Compound & Space group & Functional & Formation energy per atom [eV per atom] \\
\hline
BaZnO2 & P3121 & r2SCAN+rVV10 & -2.3 \\
Cr3SiB4 & Pmmm & r²SCAN & -0.3 \\
La2Be2O5 & C2/c & HSE & -3.2 \\
Ca4CdS5 & R3m & r²SCAN & -1.9 \\
Mg2VO3 & P-3m1 & r2SCAN+U & -2.7 \\
Zr3AuS & Cmcm & r²SCAN & -1.0 \\
BaSn3S4 & Pm & r2SCAN+rVV10 & -1.0 \\
BiSnO2Br & I4mm & HSE06+D3 & -1.2 \\